Simulation summary

Task: estimate the RPBE//r²SCAN+rVV10 result for the reaction Cl(g) → Cl(surface) on monolayer Cl-terminated Si(111) (one Cl per top Si atom) after uptake of a further 6.9 Cl atoms per nm² (simulation cell with a 1.15 nm² cross-section parallel to the surface) (remark: r2SCAN+rVV10 missed its lab check on metals; a rebuilt layer, which a real surface needn't reach).
Answer: ΔEr averaged over coverage from 0 to this value -2.19 eV